Calculated properties

PBE+D3(BJ) gives demicheleite-(Br) (bismuth sulfide bromide) in Pnma ((100) plane strained biaxially by -3%) a hole eff. mass (directional harmonic avg.) of 0.806 m0, a strain energy per atom of 10.31 meV atom⁻¹ and a direction-averaged in-plane stress σip (positive for tension) of -2.174 GPa. PBE predicts that GaAl5P6 in P3m1 has a hole eff. mass (directional harmonic avg.) of 0.335 m0. PBE+D3(BJ) gives Al2TeSe in R3m a hole eff. mass (directional harmonic avg.) of 0.329 m0. PBEsol predicts that a sheet of BiScSTe2 (+2% biaxial strain in its plane) has a hole eff. mass (directional harmonic avg.) of 0.362 m0, a strain energy per atom of 4.691 meV atom⁻¹ and a mean in-plane stress (σxx + σyy)/2 (negative in compression) of 1.564 N/m. PBE gives MgZn4O5 in I-4m2 a hole eff. mass (directional harmonic avg.) of 0.600 m0. PBE+D3(BJ) gives AlYO3 in P3m1 a hole eff. mass (directional harmonic avg.) of 1.332 m0. GLLB-SC predicts that Ge2Y2Te5 in P-3m1 has a hole eff. mass (directional harmonic avg.) of 1.123 m0. LAK gives TiSi3O8 in C2/m a hole eff. mass (directional harmonic avg.) of 1.523 m0.